Calculated properties

the CsCo3O6 (010) surface in #12 (8.4 Å slab) was studied in HSE06, where its electron affinity equals 4.7 eV.
Within HSE06, the IrSbS (100) surface in #29 (12.1 Å slab) is found to have an electron affinity of 4.5 eV.